Calculations on Cs₂SrCdI₆ (21̄1̄3) (R3, no. 146) with r2SCAN+rVV10 yield a surface energy per unit area of 0.17 J m⁻². With r2SCAN+rVV10, we obtain for RuIrTaSe₆ (Cm, no. 8) a mass per unit volume of 8.58 g cm⁻³, an energy above the convex hull of competing phases of 55 meV/atom, a cohesive energy per atom of 4.94 eV atom⁻¹ and an electronic density of states at the Fermi level N(EF) of 0.07 per eV per atom. With r2SCAN+DMFT at 600 K with a fixed double counting, paramagnetic, we obtain for CoNi2Zn (Fm-3m) (double counting: fixed, bands: r2scan, kelvin: 600) a band gap of the paramagnetic state from DMFT of 0.0 eV, a largest long-lived local moment of the paramagnet along a single axis from dynamical mean-field theory of 1.36 Bohr magnetons and a highest DMFT-calculated instantaneous local moment along the quantization axis of 1.72 Bohr magnetons. With DFT-r2SCAN, we obtain for W₆Ge (P4/mmm, no. 123) a mass per unit volume of 17.76 g cm⁻³, an energy above the convex hull of competing phases of 43 meV/atom, a cohesive energy per atom of 7.34 eV atom⁻¹ and an electronic density of states at the Fermi level N(EF) of 0.35 per eV per atom.